{"formula": "In4Ga2PAs5", "sg": "Pm, No. 6", "xc": "PET-MAD-S 1.6 (machine-learned potential)", "G_Hill [GPa]": 30.28, "Young's modulus E in the Hill approximation [GPa]": 77.57, "ν_VRH": 0.281, "estimated Vickers hardness (empirical correlation) [GPa]": 4.573}